First-principles data

| compound | symmetry | case | lab value | functional | remark | result |
|---|---|---|---|---|---|---|
| BiAs2GaSe2Te4 | Pm | - | - | HSE | - | computed band gap 0.31 eV |
| CsKS | Pnma | on the lattice of RbKS | - | PET-OMat-S+D3(BJ) (machine-learned potential) | - | bulk modulus 27 GPa |
| SnGa5Ba5 | P-6m2 | +3.6% biaxial strain in the (0001) plane, other dimensions held | - | SG4 | - | density of states within about 0.4 eV of the Fermi level 0.437 states/eV per atom |
| orthorhombic Cr2B | - | +3.6% biaxial strain in the (001) plane, other dimensions held | - | SOGGA | - | density of states within about 0.4 eV of the Fermi level 0.884 states/eV per atom |
| ZnBeSi2P4 | Aem2 | - | - | sX-LDA | - | computed band gap 0.32 eV |
| MnLi2Cl4 | I-42m | +2.4% biaxial strain in the (001) plane, other dimensions held | - | WC | - | net magnetic moment 0.71 μB/atom |
| CdSiH6 | R-3 | - | - | PET-MAD-S 1.6 (machine-learned potential) | - | lowest optical phonon at the zone centre (negative if imaginary) 197.6 cm⁻¹ |
| Ta2P3 | C2/m | - | - | r²SCAN | - | density of states within about 0.2 eV of the Fermi level 0.454 states/eV per atom |
| Ca2SrBaTe8 | P422 | - | - | HSE | - | lattice constant a 6.980 Å; lattice constant c 8.395 Å; density 5.383 g/cm³; mean distance to the nearest neighbour 2.988 Å |
| AlAgGeS4 | I-4 | -1% uniaxial strain along [001] | - | TASK | - | median energy of the optical transitions 7.464 eV |
| Cd6MgSe5Te2 | R3m | - | - | GGA-PBEsol | - | volume 29.7 Å³/atom |
| CrPt2Sn | Fm-3m | - | - | optB86b-vdW | not the ground state; doubtful: it includes the strain energy of another functional's geometry | formation energy -0.19 eV/atom |
| WRuO5 | Amm2 | +1.5% biaxial strain in the (100) plane, other dimensions held | - | GGA-PBEsol | - | density of states within about 0.2 eV of the Fermi level 0.238 states/eV per atom; energy relative to the unstrained cell 8.453 meV/atom; mean in-plane stress, positive in tension 7.260 GPa |
| TiFe4Si3 | P4/mmm | +2% biaxial strain in the (001) plane, other dimensions held | - | GGA-PBEsol | - | density of states within about 0.2 eV of the Fermi level 0.284 states/eV per atom; energy relative to the unstrained cell 15.26 meV/atom; mean in-plane stress, positive in tension 11.26 GPa |
| KCaNb2O6 | Cmmm | - | - | HSE | - | computed band gap 0.00 eV |
| Au2Pd6Re | C2/m | +1% biaxial strain in the (010) plane | - | GGA-PBEsol | - | reflectance at 589 nm 69.22 %; refractive index at 589 nm 2.832; extinction coefficient at 589 nm 4.702; refractive index at 193 nm 1.124; extinction coefficient at 193 nm 1.650 |
| alpha-SnS | Pnma | +0.8% biaxial strain in the (001) plane | unstrained SnS (orthorhombic, Pnma): hole mass = 0.95 m_e (density-of-states) | LAK | - | hole mass (harmonic mean over directions) 0.556 m_e |
| Pd2Ga3 | P63/mmc | - | - | rev-vdW-DF2 | - | volume 17.5 Å³/atom |
| ZrTaN2 | Pmma | - | - | GGA-PBEsol | without LO-TO splitting | highest zone-center phonon frequency 669 cm-1 |
| Pd2Co | Immm | +2.25% biaxial strain in the (001) plane | - | MEAM (force field) | - | energy relative to the unstrained cell 19.33 meV/atom; mean in-plane stress, positive in tension 9.841 GPa |
| SnPb3Se2Te2 | P4/mmm | -1.5% uniaxial strain along [110] | - | BLYP | - | volume 34.7 Å³/atom |
| LaHfSbO6 | P312 | -1% biaxial strain in the (11-20) plane | - | SevenNet-0 (machine-learned potential) | - | volume 14.5 Å³/atom |
| GeSi4C2 | R3m | - | - | vdW-DF3-opt2 | - | density of states within about 0.4 eV of the Fermi level 0.180 states/eV per atom |
| NbFe2Al | P4/mmm | - | - | PET-OMat-S (machine-learned potential) | - | elastic constant C44 83.25 GPa; Poisson's ratio (Hill average) 0.288; longitudinal speed of sound in a polycrystal 6.649 km/s; transverse speed of sound in a polycrystal 3.626 km/s; elastic Debye temperature 510.3 K |